Calculated properties

## orthorhombic La2Sc2O4SeS (Amm2)
HSE06 results
remark: doubtful: the cell and its end members may not have kept one structure
energy of mixing ΔE_mix (reference states: LaScO2Se and LaScO2S, both in space group Cmcm): 2.735 meV/atom